Calculated properties

α-quartz SiO2(0001) with 9.7 geminal silanols per nm², ordered monolayer of the silanetriol C7H10O3Si (O-H* + R-Si(OH)3 → O-Si(OH)2R* + H2O, R = benzyl), 3.25 molecules per nm², 2 per cell
functional: optB88-vdW on rev-vdW-DF2 geometries
remark: not checked against measurements; the silanes aren't cross-linked
reaction energy per molecule relative to the uncoated surface and gas-phase molecules (negative = favorable): -0.96 eV